formula; space group; functional; result
Ca1 La2 Ru1; No. 11; DFT (r2SCAN); "stiffness matrix element C11 53.9 GPa; stiffness matrix element C12 25.1 GPa; stiffness matrix element C13 5.8 GPa; stiffness matrix element C22 48.6 GPa; stiffness matrix element C23 18.7 GPa; stiffness matrix element C33 38.6 GPa"
Hf3 Pt12 Zn1; No. 123; DFT (r2SCAN); "stiffness matrix element C11 343 GPa; stiffness matrix element C12 191 GPa; stiffness matrix element C13 198 GPa; stiffness matrix element C33 341 GPa; stiffness matrix element C44 127 GPa; stiffness matrix element C66 124 GPa"
O11 Pd4 Sr4; No. 1; DFT (r2SCAN); "stiffness matrix element C24 1.6 GPa; stiffness matrix element C25 3.2 GPa; stiffness matrix element C26 16.6 GPa; stiffness matrix element C34 -10.1 GPa; stiffness matrix element C35 -7.0 GPa; stiffness matrix element C36 -2.5 GPa"
ZrRhPdZn; I-4m2; DFT (r2SCAN); "stiffness matrix element C11 215 GPa; stiffness matrix element C12 151 GPa; stiffness matrix element C13 149 GPa; stiffness matrix element C33 240 GPa; stiffness matrix element C44 77.2 GPa; stiffness matrix element C66 108 GPa"